With PBEsol on r2SCAN geometries, we obtain for interstitial F (2.0 Å into the monoclinic HfO2(010) from the electrode's outer plane; nearest its centre are F at 0.0 Å, Hf at 2.1 Å and Ti at 2.2 Å) in a stack of TiN(001)/monoclinic HfO2(010)/TiN(001) capacitor (remark: atoms' shifts narrowly missed their lab check; one small model of the interface; the stack has a lower, rebuilt form; includes a wider rearrangement of the stack; atoms move off their sites) an initial-state N 1s binding-energy shift caused by the defect (one atom 2.9 Å from the defect's centre) of -0.05 eV, an initial-state O 1s binding-energy shift caused by the defect (one atom 3.0 Å from the defect's centre) of -0.69 eV, an initial-state N 1s binding-energy shift caused by the defect (one atom 3.0 Å from the defect's centre, the lower in value of 2 sorts there) of -0.34 eV, an initial-state N 1s binding-energy shift caused by the defect (one atom 3.0 Å from the defect's centre, the higher in value of 2 sorts there) of 0.02 eV, an initial-state O 1s binding-energy shift caused by the defect (one atom 3.1 Å from the defect's centre) of 0.15 eV and an initial-state O 1s binding-energy shift caused by the defect (one atom 3.3 Å from the defect's centre) of -0.15 eV. With r2SCAN on HSE06 geometries, we obtain for S_Si-V_Si in elemental silicon (Si) (charge +1, spin 1/2, about Cs symmetry, nucleus: S with 3 Si at 2.31 to 2.32 Å, part of the defect, 4.03 Å from the atom with the most spin) a quadrupole coupling eQVzz/h of ³³S of 22.6 MHz and a net spin on the atom (in its Voronoi cell) of 0.008 electrons. With optB88-vdW//rev-vdW-DF2, we obtain for Co(iPr-amd) adsorbed on Co(0001) (iPr-amd: N,N'-diisopropylacetamidinate) (remark: the same calculation in rev-vdW-DF2 missed its lab check) a formation energy (against Co(s), CH4(g), NH3(g) and H2(g)) of 6.04 eV. With r2SCAN-D4//ωB97X-D3(BJ), we obtain for the gas-phase ion-pair formation e⁻ + Mo(CO)2(NO) → Mo(CO)2⁺ + NO⁻ + e⁻ (remark: not checked against measurements) a thermochemical threshold energy at 0 K of 10.20 eV. With LAK on r2SCAN geometries, we obtain for a Zn atom (bonded to 4 O; 3.57 Å from the defect) at an O vacancy holding one H (charge +1; as H on metal; the missing O was bonded to 3 In and 1 Zn; nearest metals Zn at 2.0 Å, In at 2.2 Å, In at 2.2 Å, In at 2.7 Å and Zn at 3.3 Å) in amorphous In-Zn mixed oxide with a molar In-to-Zn ratio of 1:1 (remark: such values missed their lab check; a learned potential made the glass) a quadrupole coupling C_Q of ⁶⁷Zn of 29.4 MHz. Calculations on subsurface interstitial O under the Ru(10-10) surface (1.4 O atoms/nm², most stable site up to 2.15 Å deep) with rev-vdW-DF2 yield a height of O above the clean surface's top atoms of -1.04 Å, a distance from O to the nearest Ru of 1.92 Å and a Bader charge of O of -0.92 e. Calculations on the 2H polytype of WSe2 (P63/mmc) with niobium replacing 12.5% of the tungsten (2.0×10²¹ dopant atoms per cm³) (non-SOC calculation, bulk layered phase, ordered array of charge-neutral dopants, undoped lattice constants from r2SCAN+rVV10) with TASK on r2SCAN+rVV10 geometries (remark: not checked against measurements) yield a band velocity relative to the undoped band's (corrected for the array's band folding, at the Fermi surface) of 0.97, a spectral weight kept by the unfolded band (at the Fermi surface) of 89 %, a share of the band on Nb (at the Fermi surface) of 13 % and a share of the band on the replaced atom before doping (at the Fermi surface) of 9.5 %. With RPA on r2SCAN's orbitals, we obtain for an extra K atom in hydrogenated amorphous silicon carbonitride (SiCN:H) with 21% H (charge +1, mean over cells) (remark: not checked against measurements; the glass is a bond-switching model; the guest binds to a flaw of the glass in some cells; a lower path may be missing; from 1 of 2 cells) a change from r2SCAN in the barrier to migrate 10 Å from its lowest site of -0.02 eV. With RPBE on r2SCAN+rVV10 geometries, we obtain for a shorted capacitor of tetragonal (P4mm) BaTiO3 (001) between SrO-ended SrRuO3(001) electrodes (25 cation planes thick, ending in TiO2, cubic perovskite SrRuO3 strained to fit the film, abrupt single-domain model) (remark: the same calculation in r2SCAN+rVV10 missed its lab check; a band edge is near the Fermi level in r2SCAN+rVV10, so carriers may spill into the film; includes any change in the interface's bonding) a change in the electron barrier on polarization switching (pointing away from the electrode minus toward it) of 0.84 eV. With DFT (r2SCAN), we obtain for a Ga atom (bonded to 4 O at 1.81 to 1.92 Å) (the lower in coupling of 2 such) in amorphous Ga-Zn mixed oxide with a molar Ga-to-Zn ratio of 1:2 (pristine, quenched model 1) (remark: such values missed their lab check; a learned potential made the glass; the sign means little, as η is near 1) a quadrupole coupling C_Q of ⁷¹Ga of -25.3 MHz and a field-gradient asymmetry η of 0.99. Calculations on the reaction HCO* → CH* + O* on Mo(110) with harmonic transition-state theory on RPBE//rev-vdW-DF2 yield a log10 of the forward rate constant in s⁻¹ (200 °C) of 10.0, a log10 of the forward rate constant in s⁻¹ (300 °C) of 10.6, a log10 of the forward rate constant in s⁻¹ (400 °C) of 11.0 and a log10 of the backward rate constant in s⁻¹ (300 °C, per site at unit coverages) of -5.8. With PBE0-D3(BJ), we obtain for the gas-phase reaction LaCp2(NH2) → LaCp2 + NH2 (remark: not checked against measurements) a bond dissociation enthalpy at 298 K of 379.2 kJ/mol and a reaction entropy at 298 K and 1 bar of 122 J/(mol K). Calculations on B on Si's site next to N on C's site in 4H-SiC in P63mc (4H polytype, charge 0, C3v symmetry, atom: the defect's B, with 3 C as neighbours) with DFT (r2SCAN) yield an on-site force constant (stiffest axis, with all other atoms held) of 21.9 eV/Å², an on-site force constant (middle axis, with all other atoms held) of 21.5 eV/Å² and an on-site force constant (softest axis, with all other atoms held) of 10.6 eV/Å². With transition-state theory on RPBE//r2SCAN+rVV10, we obtain for the reaction H* + H* → H2(g) (recombinative desorption) at two neighbouring top atoms (B-H and Ga-H) on H-covered GaN(0001) (H on three top atoms in four, 1.05 nm² cell) (remark: r2SCAN+rVV10 missed its lab check on barriers) a log10 of the rate constant of crossing the barrier in s⁻¹ (700 °C) of 4.3, a log10 of the rate constant of crossing the barrier in s⁻¹ (900 °C) of 5.9 and a log10 of the rate constant of crossing the barrier in s⁻¹ (1100 °C) of 7.0. With rev-vdW-DF2, we obtain for bond scission in SiBrCl2* yielding SiBrCl* + Cl* on Si-terminated TiSi(210) (axes chosen so that b < c < a) a Cl-Si distance in the transition state (breaking bond) of 2.88 Å, a magnitude of the transition state's imaginary frequency (rigid slab) of 100 cm-1, a net Bader charge on the adsorbate in the transition state of -0.87 e and a zero-point correction to the forward barrier of -0.01 eV. With r2SCAN+rVV10, we obtain for HfCl4 adsorbed on α-cristobalite SiO2(101) surface with 4.9 Cl atoms per nm² (lateral cell area: 1.63 nm²) a change in the cell's dipole moment on adsorption (positive if its positive end points outward) of -0.24 e Å, a zero-point correction to the adsorption energy of 0.02 eV and a harmonic entropy of adsorption (250 °C, 1 bar) of -164 J/(mol K). Calculations on RuAl (CsCl structure) Σ3 (112)[1-10] STGB containing Ag substituted for Al (areal solute density 4.59 atoms/nm²) with DFT (r2SCAN) (remark: a lower, rearranged form isn't counted; the solute changed the boundary's structure) yield a shortest Ag-Ru distance of 2.60 Å, a shortest Ag-Al distance of 2.60 Å, a Bader charge of the Ag solute of -0.54 e and an expansion normal to the boundary, relative to the clean one of 0.05 Å. Calculations on the B + Sc system (two neutral atoms in free space) (lowest state identified, spin-unrestricted SCF) with scalar-relativistic r2SCAN yield a net number of unpaired spins (0.35 Å apart) of 0.00, a net number of unpaired spins (0.4 Å apart) of 0.00, a net number of unpaired spins (0.45 Å apart) of 0.00, a net number of unpaired spins (0.5 Å apart) of 0.00, a net number of unpaired spins (0.6 Å apart) of 0.00 and a net number of unpaired spins (0.7 Å apart) of 0.00. With DFT (r2SCAN), we obtain for an O atom (neighbours Zn at 2.00 Å (which has 4 O), Zn at 2.01 Å (4 O), In at 2.14 Å (5 O), In at 2.21 Å (4 O); 2.61 Å from the defect) at an O vacancy (charge +1; the missing O was bonded to 2 In and 2 Zn; nearest metals In at 2.0 Å, Zn at 2.1 Å, In at 2.5 Å, Zn at 2.6 Å and Zn at 3.4 Å) in amorphous In-Zn mixed oxide with a molar In-to-Zn ratio of 1:5 (remark: a learned potential made the glass; it may ionize in a larger cell; this form is never the stable one in HSE06) a net s spin on the atom (in its PAW sphere) of 0.007 electrons and a net p spin on the atom (in its PAW sphere) of 0.055 electrons. Calculations on the O_i defect in beta-trisilicon tetranitride (M_tot = 1 μ_B at q = -1, M_tot = 0 μ_B at q = -2) with hybrid DFT (HSE06) (remark: one charge is never the lowest (negative U)) yield a mass-weighted displacement ΔQ between the charge states (-1/-2) of 6.79 amu^½ Å and a largest displacement of an atom between the charge states (-1/-2) of 0.86 Å. With harmonic transition-state theory on r2SCAN+rVV10//rev-vdW-DF2, we obtain for the surface reaction IrF6(ads) + H(ads) → IrF5(ads) + HF(ads) on Ir(111) (remark: the same calculation in rev-vdW-DF2 missed its lab check on barriers; the saddle is only one stage's, and another may be higher; DFT didn't follow the whole path) a log10 of the forward rate constant in s⁻¹ (200 °C, per site at unit coverages) of 2.3, a log10 of the forward rate constant in s⁻¹ (300 °C, per site at unit coverages) of 4.1, a log10 of the forward rate constant in s⁻¹ (400 °C, per site at unit coverages) of 5.4 and a log10 of the backward rate constant in s⁻¹ (300 °C, per site at unit coverages) of -2.7. With PBEsol on rescaled r2SCAN geometries, we obtain for N trapped at a vacancy of Ni in NiSi in Pnma (N next to 3 Si and 1 Ni, including the vacancy's formation, N taken from NH3 with release of H2, removed Ni referred to the pure element) (remark: not checked against measurements) a solution energy (without zero-point energy) of 3.24 eV and a solution energy (with zero-point energy from r2SCAN) of 2.84 eV. With ωB97M-V//PBE0-D3(BJ), we obtain for gaseous MoCl5(AsH3) a ground-state spin multiplicity of 2. Calculations on the Ca + Y system (two neutral atoms in free space) (head-on approach along the lowest potential curve found, at the stated c.m. energy) with scalar-relativistic MP2 (remark: not checked against measurements; less sure, as one determinant describes the pair poorly) yield a distance of closest approach (at 1 eV) of 2.583 Å and a distance of closest approach (at 3 eV) of 2.172 Å.